Computed values

We ran ωB97M-V/SMD//B3LYP-D4 with no outer waters on the aqueous conversion of [Fe(C2H8N2)2(H2O)2]²⁺ (octahedral, quintet, ligand bound by 4 amine N) to [Fe(C2H8N2)2(H2O)]²⁺ (trigonal bipyramidal, quintet, ligand bound by 4 amine N) (balanced by liquid water; ligand, in any protonation state: ethylenediamine) (remark: not checked against measurements) and found that its standard Gibbs energy change at 25 °C is 13.2 kJ mol⁻¹.
When the aqueous conversion of [MoO(C3H2O4)(OH)(H2O)2] (distorted octahedral, doublet, ligand bound by 2 carboxyl O) to [MoO(C3H2O4)(OH)(H2O)] (trigonal bipyramidal, doublet, ligand bound by 2 carboxyl O) (balanced by liquid water; ligand, in any protonation state: malonate) is calculated with r2SCAN-D4/SMD//B3LYP-D4 with no outer waters (remark: not checked against measurements), the standard Gibbs energy change at 25 °C is 6.8 kJ mol⁻¹.
We ran ωB97M-V/SMD//B3LYP-D4 with no outer waters on the aqueous conversion of [Au(SO4)2(H2O)2]⁻ (square planar, singlet, ligand bound by 2 sulfuryl O) to [Au(HSO4)(SO4)(OH)(H2O)]⁻ (square planar, singlet, ligand bound by 2 sulfuryl O, protonated at sulfuryl O) (balanced by liquid water; ligand, in any protonation state: sulfate) (remark: not checked against measurements) and found that its standard Gibbs energy change at 25 °C is -2.4 kJ mol⁻¹.
When the aqueous conversion of [Ca(NO3)(OH)(H2O)5] (distorted pentagonal bipyramidal, singlet, ligand bound by 1 O) to [Ca(NO3)(OH)(H2O)4] (capped trigonal prismatic, singlet, ligand bound by 2 O) (balanced by liquid water; ligand, in any protonation state: nitrate) is calculated with r2SCAN-D4/SMD//B3LYP-D4 with no outer waters (remark: not checked against measurements), the standard Gibbs energy change at 25 °C is 1.8 kJ mol⁻¹.
We ran ωB97M-V/SMD//B3LYP-D4 with no outer waters on the aqueous conversion of [In(C3H4N2)2(OH)(H2O)3]²⁺ (octahedral, singlet, ligand bound by 2 ring N, protonated at ring N ×2) to [In(C3H4N2)2(OH)(H2O)2]²⁺ (trigonal bipyramidal, singlet, ligand bound by 2 ring N, protonated at ring N ×2) (balanced by liquid water; ligand, in any protonation state: pyrazole) (remark: not checked against measurements) and found that its standard Gibbs energy change at 25 °C is 22.5 kJ mol⁻¹.
We ran PBE0-D3(BJ)/SMD//B3LYP-D4 with no outer waters on the aqueous conversion of [Cu(C2H6O2)(H2O)2]⁺ (distorted T-shaped, singlet, ligand bound by 1 alcohol OH, protonated at alcohol O and coordinated alcohol O) to [Cu(C2H6O2)(H2O)]⁺ (T-shaped, singlet, ligand bound by 2 alcohol OH, protonated at coordinated alcohol O ×2) (balanced by liquid water; ligand, in any protonation state: ethylene glycol) (remark: not checked against measurements) and found that its standard Gibbs energy change at 25 °C is -2.9 kJ mol⁻¹.
We ran ωB97M-V/SMD//B3LYP-D4 with 12 explicit outer waters and a learned potential's vibrations on the aqueous conversion of [Ca(H2SiO4)(H2O)6] (capped octahedral, singlet, ligand bound by 1 O, protonated at O ×2) to [Ca(H3SiO4)(OH)(H2O)5] (capped trigonal prismatic, singlet, ligand bound by 1 O, protonated at O ×3) (balanced by liquid water; ligand, in any protonation state: silicate) (remark: not checked against measurements; unsure by about 10 kJ/mol) and found that its standard Gibbs energy change at 25 °C is 12.0 kJ mol⁻¹.
We ran LC-ωPBE-D3(BJ)/SMD//B3LYP-D4 with no outer waters on the aqueous conversion of [Cd(C2H3O2)(OH)(H2O)3] (distorted trigonal bipyramidal, singlet, ligand bound by 1 carboxyl O) to [Cd(C2H3O2)(OH)(H2O)] (tetrahedral, singlet, ligand bound by 2 carboxyl O) (balanced by liquid water; ligand, in any protonation state: acetate) (remark: not checked against measurements) and found that its standard Gibbs energy change at 25 °C is -5.4 kJ mol⁻¹.
When the aqueous conversion of [Cd(C2H4NO2)2(H2O)2] (distorted octahedral, singlet, ligand bound by 2 amine N and 2 carboxyl O) to [Cd(C2H4NO2)2] (tetrahedral, singlet, ligand bound by 2 amine N and 2 carboxyl O) (balanced by liquid water; ligand, in any protonation state: glycinate) is calculated with r2SCAN-D4/SMD//B3LYP-D4 with no outer waters (remark: not checked against measurements), the standard Gibbs energy change at 25 °C is 12.5 kJ mol⁻¹.
We ran r2SCAN-D4/SMD//B3LYP-D4 with no outer waters on the aqueous conversion of [Hg(C3H2O4)2(H2O)]²⁻ (distorted seesaw, singlet, ligand bound by 3 carboxyl O) to [Hg(C3H2O4)2]²⁻ (tetrahedral, singlet, ligand bound by 4 carboxyl O) (balanced by liquid water; ligand, in any protonation state: malonate) (remark: not checked against measurements) and found that its standard Gibbs energy change at 25 °C is 6.8 kJ mol⁻¹.
When the aqueous conversion of [CuF4(H2O)2]⁻ (octahedral, triplet) to [CuF4(H2O)]⁻ (square pyramidal, singlet) (mass-balanced with liquid-phase water) is calculated with PBE0-D3(BJ)/SMD//B3LYP-D4 with no outer waters (remark: not checked against measurements), the standard Gibbs energy change at 25 °C is -4.8 kJ mol⁻¹.
We ran ωB97M-V/SMD//B3LYP-D4 with no outer waters on the aqueous conversion of [Ge(C6H5O)(OH)3(H2O)] (trigonal bipyramidal, singlet, ligand bound by 1 phenolic O) to [Ge(C6H5O)(OH)3] (tetrahedral, singlet, ligand bound by 1 phenolic O) (balanced by liquid water; ligand, in any protonation state: phenolate) (remark: not checked against measurements) and found that its standard Gibbs energy change at 25 °C is -17.0 kJ mol⁻¹.
When the aqueous conversion of [Mg(C2H7O7P2)(H2O)4]⁺ (octahedral, singlet, ligand bound by 2 phosphoryl O, protonated at alcohol O and phosphoryl O ×3) to [Mg(C2H7O7P2)(H2O)5]⁺ (octahedral, singlet, ligand bound by 1 phosphoryl O, protonated at alcohol O and phosphoryl O ×3) (balanced by liquid water; ligand, in any protonation state: 1-hydroxyethane-1,1-diphosphonate) is calculated with ωB97M-V/SMD//B3LYP-D4 with 12 explicit outer waters and a learned potential's vibrations (remark: not checked against measurements; unsure by about 10 kJ/mol), the standard Gibbs energy change at 25 °C is 21.0 kJ mol⁻¹.
We ran LC-ωPBE-D3(BJ)/SMD//B3LYP-D4 with no outer waters on the aqueous conversion of [WO2(C9H6NO)(OH)2]⁻ (distorted octahedral, singlet, ligand bound by 1 phenolic O and 1 ring N) to [WO3(C9H6NO)]⁻ (trigonal bipyramidal, singlet, ligand bound by 1 phenolic O and 1 ring N) (balanced by liquid water; ligand, in any protonation state: 8-hydroxyquinolinate) (remark: not checked against measurements) and found that its standard Gibbs energy change at 25 °C is 7.5 kJ mol⁻¹.
We ran ωB97M-V/SMD//B3LYP-D4 with 12 explicit outer waters and a learned potential's vibrations on the aqueous conversion of [Zn(C3H4N2)3(H2O)3]²⁺ (octahedral, singlet, ligand bound by 3 ring N, protonated at ring N ×3) to [Zn(C3H4N2)3(H2O)2]²⁺ (trigonal bipyramidal, singlet, ligand bound by 3 ring N, protonated at ring N ×3) (balanced by liquid water; ligand, in any protonation state: imidazole) (remark: not checked against measurements; unsure by about 10 kJ/mol) and found that its standard Gibbs energy change at 25 °C is 9.0 kJ mol⁻¹.
When the aqueous conversion of [As(H2SiO4)(OH)2]⁻ (trigonal pyramidal, singlet, ligand bound by 1 O, protonated at O ×2) to [AsO(H3SiO4)(OH)]⁻ (trigonal pyramidal, singlet, ligand bound by 1 O, protonated at O ×3) (balanced by liquid water; ligand, in any protonation state: silicate) is calculated with r2SCAN-D4/SMD//B3LYP-D4 with no outer waters (remark: not checked against measurements), the standard Gibbs energy change at 25 °C is -5.5 kJ mol⁻¹.
We ran ωB97M-V/SMD//B3LYP-D4 with no outer waters on the aqueous conversion of [Fe(H3SiO4)(OH)(H2O)4] (octahedral, quintet, ligand bound by 1 O, protonated at O ×3) to [Fe(H3SiO4)(OH)(H2O)2] (tetrahedral, quintet, ligand bound by 1 O, protonated at O ×3) (balanced by liquid water; ligand, in any protonation state: silicate) (remark: not checked against measurements) and found that its standard Gibbs energy change at 25 °C is -6.6 kJ mol⁻¹.
We ran r2SCAN-D4/SMD//B3LYP-D4 with no outer waters on the aqueous conversion of [Co(C3H2O4)2(H2O)2]⁻ (octahedral, singlet, ligand bound by 4 carboxyl O) to [Co(C3H2O4)2(H2O)2]⁻ (octahedral, quintet, ligand bound by 4 carboxyl O) (ligand, in any protonation state: malonate) (remark: not checked against measurements) and found that its standard Gibbs energy change at 25 °C is 47.9 kJ mol⁻¹.
When the aqueous conversion of [Zr(C6H5O7)(H2O)5]⁺ (square antiprismatic, singlet, ligand bound by 1 alcohol O and 2 carboxyl O, protonated at carboxyl O) to [Zr(C6H5O7)(H2O)4]⁺ (capped trigonal prismatic, singlet, ligand bound by 1 alcohol O and 2 carboxyl O, protonated at carboxyl O) (balanced by liquid water; ligand, in any protonation state: citrate) is calculated with ωB97M-V/SMD//B3LYP-D4 with no outer waters (remark: not checked against measurements), the standard Gibbs energy change at 25 °C is 10.3 kJ mol⁻¹.
When the aqueous conversion of [Ga(C3H4N2)2(OH)(H2O)3]²⁺ (octahedral, singlet, ligand bound by 2 ring N, protonated at ring N ×2) to [Ga(C3H4N2)2(OH)(H2O)2]²⁺ (trigonal bipyramidal, singlet, ligand bound by 2 ring N, protonated at ring N ×2) (balanced by liquid water; ligand, in any protonation state: pyrazole) is calculated with r2SCAN-D4/SMD//B3LYP-D4 with no outer waters (remark: not checked against measurements), the standard Gibbs energy change at 25 °C is 14.9 kJ mol⁻¹.
We ran PBE0-D3(BJ)/SMD//B3LYP-D4 with no outer waters on the aqueous conversion of [Co(CH2N5)(CH3N5)(OH)(H2O)3]⁺ (octahedral, singlet, ligand bound by 2 ring N, protonated at ring N) to [Co(CH2N5)2(H2O)4]⁺ (octahedral, quintet, ligand bound by 2 ring N) (balanced by liquid water; ligand, in any protonation state: 5-aminotetrazolate) (remark: not checked against measurements) and found that its standard Gibbs energy change at 25 °C is -21.1 kJ mol⁻¹.
We ran PBE0-D3(BJ)/SMD//B3LYP-D4 with no outer waters on the aqueous conversion of [Co(C6H6O7)(H2O)3]⁺ (octahedral, singlet, ligand bound by 1 alcohol OH and 2 carboxyl O, protonated at carboxyl O and coordinated alcohol O) to [Co(C6H7O7)(OH)(H2O)2]⁺ (octahedral, quintet, ligand bound by 1 alcohol OH and 2 carboxyl O, protonated at carboxyl O ×2 and coordinated alcohol O) (balanced by liquid water; ligand, in any protonation state: citrate) (remark: not checked against measurements; a species may have a lower form) and found that its standard Gibbs energy change at 25 °C is 29.0 kJ mol⁻¹.
We ran PBE0-D3(BJ)/SMD//B3LYP-D4 with no outer waters on the aqueous conversion of [Mo(HPO4)(H2O)5]⁺ (octahedral, quartet, ligand bound by 1 phosphoryl O, protonated at phosphoryl O) to [Mo(H2PO4)(OH)(H2O)4]⁺ (octahedral, quartet, ligand bound by 1 phosphoryl O, protonated at phosphoryl O ×2) (balanced by liquid water; ligand, in any protonation state: phosphate) (remark: not checked against measurements) and found that its standard Gibbs energy change at 25 °C is 0.1 kJ mol⁻¹.
We ran PBE0-D3(BJ)/SMD//B3LYP-D4 with no outer waters on the aqueous conversion of [Ce(C7H5O2)(H2O)7]²⁺ (capped square antiprismatic, doublet, ligand bound by 2 carboxyl O) to [Ce(C7H5O2)(H2O)8]²⁺ (tricapped trigonal prismatic, doublet, ligand bound by 1 carboxyl O) (balanced by liquid water; ligand, in any protonation state: benzoate) (remark: not checked against measurements) and found that its standard Gibbs energy change at 25 °C is 4.2 kJ mol⁻¹.